{"formula": "CsNaMgTe2", "sg": "C2/m", "xc": "r²SCAN+rVV10", "mean Bader basin volume (Cs) [Å³]": 43.6, "mean Bader basin volume (Na) [Å³]": 10.1, "mean Bader basin volume (Mg) [Å³]": 7.9, "mean Bader basin volume (Te) [Å³]": 63.2}
{"formula": "Tm₃B₅O₁₂", "sg": "Pmna, orthorhombic", "xc": "r2SCAN", "mean Bader basin volume (Tm) [Å³]": 11.7, "mean Bader basin volume (B) [Å³]": 1.2, "mean Bader basin volume (O) [Å³]": 11.7}
{"formula": "CsCuSb2Cl8", "sg": "P-1", "xc": "r²SCAN+rVV10", "mean Bader basin volume (Cs) [Å³]": 37.8, "mean Bader basin volume (Cu) [Å³]": 20.3, "mean Bader basin volume (Sb) [Å³]": 21.0, "mean Bader basin volume (Cl) [Å³]": 31.8}
{"formula": "C₉H₁₄Br₂N₄", "sg": "P2₁/m, monoclinic", "xc": "r²SCAN+rVV10", "mean Bader basin volume (C) [Å³]": 9.5, "mean Bader basin volume (H) [Å³]": 5.7, "mean Bader basin volume (N) [Å³]": 11.1, "mean Bader basin volume (Br) [Å³]": 42.2}
{"formula": "Na₂TiO₃", "sg": "C2/c, monoclinic", "xc": "r2SCAN", "mean Bader basin volume (Na) [Å³]": 8.5, "mean Bader basin volume (Ti) [Å³]": 7.8, "mean Bader basin volume (O) [Å³]": 18.2}
{"formula": "Li₂Pd(OH)₆", "sg": "P3̄, trigonal", "xc": "r²SCAN+rVV10", "mean Bader basin volume (Li) [Å³]": 3.0, "mean Bader basin volume (Pd) [Å³]": 10.8, "mean Bader basin volume (O) [Å³]": 13.4, "mean Bader basin volume (H) [Å³]": 1.7}
{"formula": "ZrCrP", "sg": "I4/mmm, tetragonal", "xc": "r2SCAN", "mean Bader basin volume (Zr) [Å³]": 14.6, "mean Bader basin volume (Cr) [Å³]": 11.6, "mean Bader basin volume (P) [Å³]": 20.1}
{"formula": "ScRuRhIn", "sg": "Pmmm, orthorhombic", "xc": "r2SCAN", "mean Bader basin volume (Sc) [Å³]": 9.8, "mean Bader basin volume (Ru) [Å³]": 19.9, "mean Bader basin volume (Rh) [Å³]": 19.7, "mean Bader basin volume (In) [Å³]": 15.8}
{"formula": "Sr2In2Al", "sg": "C2/m", "xc": "r2SCAN", "mean Bader basin volume (Sr) [Å³]": 22.4, "mean Bader basin volume (In) [Å³]": 41.6, "mean Bader basin volume (Al) [Å³]": 26.3}
{"formula": "Ir₂FeGa", "sg": "I4/mmm, tetragonal", "xc": "r2SCAN", "mean Bader basin volume (Ir) [Å³]": 17.9, "mean Bader basin volume (Fe) [Å³]": 9.2, "mean Bader basin volume (Ga) [Å³]": 9.9}
{"formula": "La₄RhIr₂", "sg": "C2/m, monoclinic", "xc": "r2SCAN", "mean Bader basin volume (La) [Å³]": 26.5, "mean Bader basin volume (Rh) [Å³]": 29.0, "mean Bader basin volume (Ir) [Å³]": 32.8}
{"formula": "AuSn₂", "sg": "I4/mcm, tetragonal", "xc": "r2SCAN", "mean Bader basin volume (Au) [Å³]": 23.9, "mean Bader basin volume (Sn) [Å³]": 24.0}